{"compound": "a Ga vacancy near the interface of SiO2 on the polar faces of GaN", "system": "5.9 Å into the GaN from interface 1, the Ga face, (0001), of GaN against SiO2, at a site bonded to 4 N", "method": "HSE06", "remark": "one site in one model; a broken-symmetry spin state", "net spin moment (charge state +1) [μB]": 0.00, "shortest distance across the vacancy, N-N (charge state +1) [Å]": 3.57, "largest Hirshfeld spin of one atom, on N (charge state +1) [μB]": 0.76}
{"compound": "Si on Al's site near the interface of amorphous Al2O3 on amorphous InGa3Zn2O8", "system": "1.2 Å into the amorphous Al2O3 from interface 2, at a site bonded to 4 O", "method": "HSE06", "remark": "one site in one model", "net spin moment (charge state +1) [μB]": 0.00, "length of the Si atom's shortest bond, to O (charge state +1) [Å]": 1.594, "intrinsic atomic orbital (IAO) charge of the Si atom (charge state +1) [e]": 1.74}
{"compound": "interstitial Cu near the interface of HfO2/SiO2 on Si(001) (model 2)", "system": "2.4 Å into the amorphous SiO2 from interface 3, the second interface of SiO2 with HfO2, bonded to 2 O at charge +1", "method": "HSE06", "remark": "one site in one model", "net spin moment (charge state +1) [μB]": 0.00, "length of the Cu atom's shortest bond, to O (charge state +1) [Å]": 1.952, "intrinsic atomic orbital (IAO) charge of the Cu atom (charge state +1) [e]": 0.75}
{"compound": "an O vacancy with added NH near the interface of amorphous HfO2 on amorphous SiO2", "system": "1.2 Å into the amorphous HfO2 from interface 1", "method": "HSE06", "remark": "one site in one model; its depth differs with its charge", "net spin moment (charge state +1) [μB]": 1, "largest Hirshfeld spin of one atom, on N (charge state +1) [μB]": 0.74}
{"compound": "Ga-on-As substitution close to the Al2O3/In0.5Ga0.5As(110) heterointerface", "system": "3.1 Å from interface 1 toward the In0.5Ga0.5As bulk, top (110) In0.5Ga0.5As/Al2O3 boundary, bonds to 2 Ga + 2 In", "method": "HSE06", "remark": "one site in one model", "net spin moment (charge state -1) [μB]": 1, "length of the Ga atom's shortest bond, to Ga (charge state -1) [Å]": 2.373, "intrinsic atomic orbital (IAO) charge of the Ga atom (charge state -1) [e]": -0.36, "largest Hirshfeld spin of one atom, on Ga (charge state -1) [μB]": 0.23}
{"compound": "Ga vacancy near the interface of a HfO2 layer on a GaAs(110) substrate", "system": "d = 5.0 Å from interface 2 into GaAs, bottom (110) face of GaAs facing HfO2, 4-fold As coordination", "method": "HSE06", "remark": "one site in one model; the defect moves or rebonds away from this site", "net spin moment (charge state +2) [μB]": 1, "shortest distance across the vacancy, As-As (charge state +2) [Å]": 2.49, "largest Hirshfeld spin of one atom, on Ga (charge state +2) [μB]": 0.33}
{"compound": "V_O near the interface of SiO2 on Si0.75Ge0.25(001), Si0.75Ge0.25 lattice-matched in plane to Si", "system": "at a depth of 5.6 Å in amorphous SiO2 from interface 1, 2-fold coordinated by Si", "method": "HSE06", "remark": "one site in one model", "net spin moment (charge state 0) [μB]": 0.00, "shortest distance across the vacancy, Si-Si (charge state 0) [Å]": 2.52}
{"compound": "nitrogen-vacancy–hydrogen complex near the interface of Si3N4-capped polar GaN", "system": "a-Si3N4/GaN(000-1) N-face, interface 2, 1.4 Å into the a-Si3N4", "method": "HSE06", "remark": "one site in one model; the passivant doesn't stay bonded at the defect; its depth differs with its charge", "net spin moment (charge state +2) [μB]": 0.00, "length of the H atom's shortest bond, to N (charge state +2) [Å]": 1.023, "intrinsic atomic orbital (IAO) charge of the H atom (charge state +2) [e]": 0.31}
{"compound": "Si vacancy with added H near the interface of pseudomorphic Si0.5Ge0.5 on Si(001)", "system": "3.4 Å deep in Si, measured from interface 1", "method": "HSE06", "remark": "one site in one model", "net spin moment (charge state +1) [μB]": 0.00, "length of the H atom's shortest bond, to Si (charge state +1) [Å]": 1.486, "intrinsic atomic orbital (IAO) charge of the H atom (charge state +1) [e]": -0.10}
{"compound": "As vacancy near the Al2O3/GaAs(001) interface with As termination", "system": "3.6 Å into the GaAs from interface 1, the upper As-terminated (001) face of GaAs against Al2O3, at a site bonded to 4 Ga", "method": "HSE06", "remark": "one site in one model; the defect moves or rebonds away from this site", "net spin moment (charge state 0) [μB]": 1, "shortest distance across the vacancy, Ga-Ga (charge state 0) [Å]": 2.72, "largest Hirshfeld spin of one atom, on Ga (charge state 0) [μB]": 0.38}
{"compound": "C3≡Si• + CH3 near the polar-face SiO2/4H-SiC interface", "system": "0.8 Å from the SiO2/4H-SiC(0001) Si-face interface (interface 1), on the 4H-SiC side", "method": "HSE06", "remark": "one site in one model; its depth differs with its charge", "net spin moment (charge state 0) [μB]": 0.00}
{"compound": "P vacancy with added O near the interface of Al2O3 on In-terminated InP(001)", "system": "2.0 Å into InP from interface 1 (cation-terminated top (001) face of InP, in contact with Al2O3)", "method": "HSE06", "remark": "one site in one model", "net spin moment (charge state -1) [μB]": 0.00, "length of the O atom's shortest bond, to In (charge state -1) [Å]": 2.102, "intrinsic atomic orbital (IAO) charge of the O atom (charge state -1) [e]": -0.83}
{"compound": "substitutional carbon (C_O) with additional hydrogen near the a-HfO2/a-InGa3Zn2O8 heterointerface", "system": "d_int = 1.9 Å (in a-InGa3Zn2O8, from interface #1)", "method": "HSE06", "remark": "one site in one model", "net spin moment (charge state 0) [μB]": 1, "largest Hirshfeld spin of one atom, on C (charge state 0) [μB]": 0.51}
{"compound": "vacant O site near the interface of orthorhombic-phase Hf0.5Zr0.5O2(100) on amorphous Al2O3", "system": "at a depth of 1.3 Å in amorphous Al2O3 from interface 1, 3-fold coordinated by Al", "method": "HSE06", "remark": "one site in one model", "net spin moment (charge state 0) [μB]": 0.00, "shortest distance across the vacancy, Al-Al (charge state 0) [Å]": 2.88}
{"compound": "one F atom on free-standing graphene with a divacancy whose 4 rim atoms are replaced by O", "system": "at the transition state for passing through", "method": "rev-vdW-DF2 on r²SCAN+rVV10 geometries", "remark": "the spin state depends on the k-mesh", "net spin moment [μB]": 0.34}
{"compound": "V_Ga near the interface of pseudomorphic Al0.5Ga0.5N on GaN(0001)", "system": "1.0 Å into the GaN from interface 1 (Ga-face (0001) GaN against Al0.5Ga0.5N), site bonded to 4 N", "method": "HSE06", "remark": "one site in one model", "net spin moment (charge state -2) [μB]": 1, "shortest distance across the vacancy, N-N (charge state -2) [Å]": 3.45, "largest Hirshfeld spin of one atom, on N (charge state -2) [μB]": 0.74}
{"compound": "interstitial H near the interface of Al2O3 on Al0.25Ga0.75N(0001)", "system": "4.6 Å into the amorphous Al2O3 from interface 2, the N face, (000-1), of Al0.25Ga0.75N against Al2O3, bonded to 1 O at charge +1, bonded to 2 Al at charge -1", "method": "HSE06", "remark": "one site in one model; its depth differs with its charge", "net spin moment (charge state +1) [μB]": 0.00, "length of the H atom's shortest bond, to O (charge state +1) [Å]": 0.984, "intrinsic atomic orbital (IAO) charge of the H atom (charge state +1) [e]": 0.40}
{"compound": "interstitial O near the interface of amorphous HfO2 on amorphous In3GaZn2O8", "system": "5.4 Å into the amorphous In3GaZn2O8 from interface 2, bonded to 2 O at charge +2, bonded to 2 In + 1 Zn at charge -2", "method": "HSE06", "remark": "one site in one model; its depth differs with its charge", "net spin moment (charge state +2) [μB]": 0.00, "length of the O atom's shortest bond, to O (charge state +2) [Å]": 1.408, "intrinsic atomic orbital (IAO) charge of the O atom (charge state +2) [e]": 0.00}
{"compound": "Si4O5N2 on (001)-oriented Si", "system": "Si dangling bond (backed by three Si, a centre of the Pb family) with added O near the interface, 0.9 Å deep in Si, measured from interface 1", "method": "HSE06", "remark": "one site in one model; the passivant also bonds to other atoms; its rebonding leaves an atom further out short of a bond", "net spin moment (charge state -1) [μB]": 0.00, "length of the O atom's shortest bond, to Si (charge state -1) [Å]": 1.635, "intrinsic atomic orbital (IAO) charge of the O atom (charge state -1) [e]": -0.94}
{"compound": "Si dangling bond (backed by three C) with added SH near the interface of Al2O3 on 4H-SiC(0001)", "system": "0.9 Å from the Al2O3/4H-SiC(0001) Si-face interface (interface 1), on the 4H-SiC side", "method": "HSE06", "remark": "one site in one model; the passivant also bonds to other atoms; the passivant doesn't stay bonded at the defect; the defect moves or rebonds away from this site; its depth differs with its charge", "net spin moment (charge state +2) [μB]": 0.00}
{"compound": "one H2 molecule on free-standing monolayer 1H-MoS2 with two neighbouring S vacancies in the upper face", "system": "dissociative chemisorption state", "method": "rev-vdW-DF2 on r²SCAN+rVV10 geometries", "remark": "one such state, which may not be the lowest", "net spin moment [μB]": 2}
{"compound": "O vacancy with added N near the amorphous HfO2/amorphous InGaZn4O7 interface", "system": "d_int = 0.9 Å (in a-InGaZn4O7, from interface #2)", "method": "HSE06", "remark": "one site in one model", "net spin moment (charge state +5) [μB]": 0.00, "length of the N atom's shortest bond, to O (charge state +5) [Å]": 1.230, "intrinsic atomic orbital (IAO) charge of the N atom (charge state +5) [e]": 0.28}
{"compound": "O vacancy next to 2 substitutional N on 2 neighboring O sites, near the interface of amorphous Al2O3 on amorphous InGaZnO4", "system": "d_int = 5.1 Å (in a-Al2O3, from interface #1)", "method": "HSE06", "remark": "one site in one model; the defect moves or rebonds away from this site", "net spin moment (charge state +6) [μB]": 0.00}
{"compound": "indium on the aluminum site near the interface of a-Al2O3 on a-In3GaZn2O8", "system": "at a depth of 1.0 Å in amorphous Al2O3 from interface 2, 5-fold coordinated by O", "method": "HSE06", "remark": "one site in one model", "net spin moment (charge state 0) [μB]": 0.00, "length of the In atom's shortest bond, to O (charge state 0) [Å]": 2.059, "intrinsic atomic orbital (IAO) charge of the In atom (charge state 0) [e]": 1.30}
{"compound": "one Br guest atom on free-standing monolayer h-BN containing a four-atom pore (one N site and its three neighbours) whose 6 rim atoms each bear one H", "system": "placed at its deepest site", "method": "RPBE-D3(0) on r²SCAN+rVV10 geometries", "net spin moment [μB]": 1}
{"compound": "O interstitial close to the Si(111)/SiO2 interface", "system": "0.4 Å into the Si from interface 2, bonded to 2 Si at charge 0", "method": "HSE06", "remark": "one site in one model", "net spin moment (charge state 0) [μB]": 0.00, "length of the O atom's shortest bond, to Si (charge state 0) [Å]": 1.619, "intrinsic atomic orbital (IAO) charge of the O atom (charge state 0) [e]": -0.90}
{"compound": "F on N's site with added H near the interface of Al2O3 on GaN(0001)", "system": "6.2 Å deep in GaN, interface 1, Ga-face (0001) GaN/Al2O3", "method": "HSE06", "remark": "one site in one model", "net spin moment (charge state +1) [μB]": 0.00}
{"compound": "a Ge dangling bond (backed by two Si and one Ge) with N in place of the Ge near the interface of SiO2 on relaxed Si0.5Ge0.5(001)", "system": "0.5 Å into the Si0.5Ge0.5 from interface 2", "method": "HSE06", "remark": "one site in one model", "net spin moment (charge state -1) [μB]": 1, "length of the N atom's shortest bond, to Si (charge state -1) [Å]": 1.654, "intrinsic atomic orbital (IAO) charge of the N atom (charge state -1) [e]": -1.10, "largest Hirshfeld spin of one atom, on Ge (charge state -1) [μB]": 0.42}
{"compound": "Si vacancy with added 2 H near the interface of pseudomorphic Si0.75Ge0.25 on Si(001)", "system": "3.4 Å deep in Si, measured from interface 1", "method": "HSE06", "remark": "one site in one model", "net spin moment (charge state 0) [μB]": 0.00}
{"compound": "indium on the silicon site near the interface of a-SiO2 on a-InGaZnO4", "system": "at a depth of 0.9 Å in amorphous SiO2 from interface 2, 4-fold coordinated by O", "method": "HSE06", "remark": "one site in one model", "net spin moment (charge state +1) [μB]": 0.00, "length of the In atom's shortest bond, to O (charge state +1) [Å]": 2.014, "intrinsic atomic orbital (IAO) charge of the In atom (charge state +1) [e]": 1.34}
{"compound": "Al_Si near the interface of the SiO2-capped polar faces of Al0.25Ga0.75N", "system": "within amorphous SiO2, 2.4 Å from interface 1 (Al0.25Ga0.75N (0001), metal face, against SiO2), 4 O neighbours at the site", "method": "HSE06", "remark": "one site in one model", "net spin moment (charge state +1) [μB]": 0.00, "length of the Al atom's shortest bond, to O (charge state +1) [Å]": 1.670, "intrinsic atomic orbital (IAO) charge of the Al atom (charge state +1) [e]": 1.43}